Calculated properties

Crystal, Case, Method, Remark, Result
pair of neutral Be and W atoms in vacuum, "lowest state found, E(AB) − E(A) − E(B)", scalar-relativistic LDA, not checked against measurements, interaction energy ΔE_int at 0.15 Å 8733.9 eV; interaction energy ΔE_int at 0.2 Å 4812.6 eV; interaction energy ΔE_int at 0.25 Å 2919.3 eV; interaction energy ΔE_int at 0.3 Å 1903.1 eV; interaction energy ΔE_int at 0.35 Å 1295.8 eV; interaction energy ΔE_int at 0.4 Å 905.0 eV
SiO adsorbate on the silicon-terminated (112) face of tetragonal-phase MoSi₂, -, detailed balance with unit sticking on RPBE//rev-vdW-DF2, the same calculation in rev-vdW-DF2 missed its lab check on binding energies; the surface itself rearranges, lg(k_des/s⁻¹) at T = 200 °C -4.0; lg(k_des/s⁻¹) at T = 300 °C -0.4; lg(k_des/s⁻¹) at T = 400 °C 2.0
SiO₂/Si(111), Si atom (bonded to 4 Si at 2.34 to 2.35 Å; 2.6 Å from the defect's centre; 1.3 Å into the Si from the interface) at interstitial H (charge -1; 3.0 Å into the Si from the interface) in a stack, PBEsol ΔSCF on HSE06 geometries, atoms' shifts narrowly missed their lab check; one small model of the interface; the frozen core made Si's shifts 12% too large in test molecules, Si 2p binding energy shift with respect to the average in the interior of defect-free silicon -0.63 eV; initial-state contribution to the Si 2p core-level shift relative to the mean line position inside the defect-free Si -0.70 eV; final-state relaxation part of the Si 2p chemical shift vs. the average line inside defect-free silicon 0.07 eV
pristine RuAl (110) facet, "C atom (in CH3Ga; bonded to 3 H and Ga) of reacted GaMe3 (split into CH3Ga (on Ru), CH3 (on Ru) and CH3 (on Al and Ru)), adsorbed at an areal density of 1.00/nm²", r2SCAN on r2SCAN+rVV10 geometries, other products may be lower, "ground-state Bader charge of C -0.38 e; Bader atomic charge q(C) in the core-hole final state, hole charge counted -1.20 e; Bader electron gain ΔN of the adsorbate in response to core ionization (overestimates the transferred charge) 0.81"
diamond cubic Si, "carbon at a substitutional site neighboring platinum at a substitutional site, charge -1, Cs but nearly C3v symmetry, local vibrational mode: the 2nd highest of 2", r²SCAN, -, harmonic vibrational frequency 666 1/cm; harmonic wavenumber for a supercell of 64 lattice sites with single-k-point sampling 669 1/cm; harmonic LVM frequency (defect carbon as ¹³C instead of ¹²C) 645 1/cm
N(CH₃)₂ adlayer on the Si/Ti-terminated C54-TiSi₂(131) surface (a < b < c), A = 1.11 nm², rev-vdW-DF2, "the surface itself rearranges; a forced packing, past saturation", "Φ at 7.2 adsorbates per nm² 3.02 eV; Δq_Bader per adsorbate (mean, negative for electron gain) at 7.2 nm⁻² -0.67 e"
low-density a-InGaZnO₄ model with ρ = 5.53 g·cm⁻³, "O atom (bonded to 1 In, 1 Ga and 1 Zn; 3.98 Å from the defect) at interstitial H (charge +1; as a hydroxyl; nearest metals Zn at 2.5 Å, In at 2.6 Å, Zn at 2.6 Å, Ga at 2.7 Å and Zn at 2.9 Å)", HSE06 on r2SCAN geometries, such values missed their lab check; a learned potential made the glass; the structure isn't a minimum in HSE06; includes a lasting rearrangement of the glass, C_Q (e²qQ/h) of ¹⁷O 4.86 MHz
non-crystalline HfO₂ with 6.7 surface OH groups per square nanometer, "reaction O-H* + EtI → O-C2H5* + HI (EtI = iodoethane), supercell area 1.19 nm², p_gas = 10 Pa", transition-state theory on ωB97M-V//r2SCAN+rVV10, not checked against measurements; one patch of a glass that a learned potential made, Arrhenius activation energy for desorption of the gaseous product at 250 °C 0.33 eV; log10 k_des (k_des in s⁻¹) for the gaseous product at 250 °C 12.0
adsorbate-free Co(0001) surface, "ordered monolayer of the alcohol C4H10O (R-OH → RO* + ½ H2, R = butyl), 4.76 molecules/nm², 1 per cell", BEEF-vdW on rev-vdW-DF2 geometries, not checked against measurements; uncertain by about 0.2 μB, spin moment change Δms of the FM slab on coating 0.0 μB per molecule
H₂SO₄-aided aqueous reaction of water with the SiO₂ model cluster Si(OH)₂F-OSi(OH)₃ that breaks the Si–O bond, "microsolvated by 3 additional H2O, c(preassociated etchant) = 1 mol/L, associative path", LC-ωPBE-D3(BJ)/SMD//B3LYP-D4, this method missed its lab check, "Gibbs free energy change for forming the third intermediate (adduct) from the isolated reactants at 25 °C 54.7 kJ/mol; ΔG‡ of TS4 (Si–O bond scission) measured from the separated reactants at 25 °C 58.8 kJ/mol; G_rel of the product complex (25 °C, reference: infinitely separated reactants) 32.7 kJ/mol"
*CH₂C(O)N → *CH₂CN + *O over Cu(111), -, harmonic transition-state theory on optB88-vdW//rev-vdW-DF2, the same calculation in rev-vdW-DF2 missed its lab check on barriers, "log10(k1/s⁻¹), forward step, T = 200 °C 5.1; log10(k1/s⁻¹), forward step, T = 300 °C 6.6; log10(k1/s⁻¹), forward step, T = 400 °C 7.6; log10 of the reverse reaction rate per site in s⁻¹ at unit coverages and 300 °C 5.3"
non-crystalline SiO₂ with 4.1 surface OH groups per square nanometer, "reaction O-H* + MoO2Cl2 → O-MoO2Cl* + HCl at a full inhibitor layer of butylphosphonic acid (bound by BuPO3H2 + OH* → PC4H10O3* + H2O; 3.4 per nm²), less one molecule per cell,, supercell area 1.45 nm², p_gas = 10 Pa", transition-state theory on optB88-vdW//r2SCAN+rVV10, not checked against measurements; an unconfirmed saddle; one patch of a glass that a learned potential made; the slab has a lower form; with estimated vibrations, log10(k/s⁻¹) from the adsorbed state at 400 °C 4.9
wurtzite Al0.75Sc0.25N with Lu on 4.17% of the cation sites, "stress-free, one quasi-random Al34Sc12Lu2N48 cell", HSE, this method missed its lab check, computed bandgap (counting any defect levels) 4.77 eV
RuO + Br channel of gas-phase RuOBr dissociation, -, CCSD(T)//ωB97X-D3(BJ), not checked against measurements; some of this molecule's thresholds have a large triples correction; a ground state's spin is unsure, bond dissociation energy D_0 3.09 eV
gas-phase dissociation SiH3(OPh) → SiH2(OPh) + H, -, B2GP-PLYP-D3(BJ)//ωB97X-D3(BJ), not checked against measurements, bond dissociation energy D_0 3.85 eV
wurtzite Al₀.₇₅Sc₀.₂₅N:Ge with 18.8% cation-site substitution and 6.25% of cation sites vacant for charge compensation, "zero external stress, single Al₂₄Sc₁₂Ge₉N₄₈ SQS cell, concerted ferroelectric switching via layered hexagonal geometry", HSE06 on r2SCAN+rVV10 geometries, not checked against measurements, ferroelectric switching barrier 161.6 meV per formula unit
gas-phase reaction GaMeF2 → GaF2 + Me, -, a collision-limit estimate on CCSD(T)//PBE0-D3(BJ), not checked against measurements, upper-limit estimate of log10(k∞ / s⁻¹) at T = 200 °C -18.8; upper-limit estimate of log10(k∞ / s⁻¹) at T = 300 °C -12.4; upper-limit estimate of log10(k∞ / s⁻¹) at T = 400 °C -7.9
Ru(0001) (clean surface), "reaction SiH2(NEt2)2 → SiH(NEt2)2* + H* (SiH2(NEt2)2 = bis(diethylamino)silane) at a full inhibitor layer of aniline (bound by aniline → C6H6N* + ½ H2; 1.9 per nm²), supercell area of 1.57 nm²", rev-vdW-DF2//r2SCAN+rVV10, not checked against measurements, "transition-state level, with the zero of energy at the separated reactants -1.90 eV; activation energy from the adsorbed state 0.01 eV; energy change of reaction from isolated reactants to adsorbed products -1.98 eV"
H⁻ production by DEA to gas-phase HOCl with ClO as the neutral fragment, -, ωB97M-V//ωB97X-D3(BJ), not checked against measurements, minimum energy thermochemically required for the reaction at 0 K 3.22 eV
"SiMe2(NMe2)2 adsorbed on bare CoSi2(111), ending in a Si-Co-Si trilayer", "coverage 0.91 per nm², intact", r2SCAN+rVV10, -, deformation energy of the surface 0.17 eV; adsorbate preparation energy 1.03 eV; interaction energy between the distorted adsorbate and distorted surface -2.48 eV; non-local dispersion part of the adsorption energy -0.82 eV
"hydroxylated hexagonal La2O3(0001), with 10.0 OH per nm²", "reaction O-H* + AlMe2Cl → O-AlMeCl* + CH4 (first ligand exchange), 1.20 nm² cell", HSE06-D3(BJ)//r2SCAN+rVV10, r2SCAN+rVV10 missed its lab check on barriers; a higher saddle may lie on the way; a lower path may exist, activation barrier relative to the adsorbed state 0.94 eV; ΔE‡ measured from the infinitely separated reactants -2.08 eV; reverse barrier from the adsorbed products 2.01 eV
ordinary near-interface As–As bond in Al₂O₃/GaAs(001) (As-terminated substrate), "1.0 Å into the GaAs from interface 1, the upper As-terminated (001) face of GaAs against Al2O3, total charge 0, reaction: As-As + H2 → As-H + H-As", HISS + transition-state theory with a kT/h prefactor, one path at one site in one model; not checked against measurements, log10 of the ZPE-corrected forward rate constant in s⁻¹ at 125 °C -6.5; log10 of the ZPE-corrected forward rate constant in s⁻¹ at 400 °C 1.7; decadic logarithm of the ZPVE-corrected rate constant of the reverse reaction in s⁻¹ at 125 °C -1.1; decadic logarithm of the ZPVE-corrected rate constant of the reverse reaction in s⁻¹ at 400 °C 4.9
an N dangling bond (backed by three Ga) near the interface of Al2O3 on GaN(0001), "1.0 Å into the GaN from interface 2, the N face, (000-1), of GaN against Al2O3, total charge +1, reaction: among the atoms of N-H + H on an anion, a step that breaks N-H, O-H, Al-O, Al-O and Al-O and forms N-H, O-Al and O-H", HSE, one path at one site in one model; the reactants have a lower arrangement; not checked against measurements, reaction energy (negative = exothermic) -0.64 eV
pair of neutral P and Zr atoms in vacuum, "lowest state found, E(AB) − E(A) − E(B)", scalar-relativistic PBE0, not checked against measurements, interaction energy ΔE_int at 0.2 Å 10987.8 eV; interaction energy ΔE_int at 0.25 Å 6731.7 eV; interaction energy ΔE_int at 0.3 Å 4391.6 eV; interaction energy ΔE_int at 0.35 Å 3033.3 eV; interaction energy ΔE_int at 0.4 Å 2189.2 eV; interaction energy ΔE_int at 0.45 Å 1596.3 eV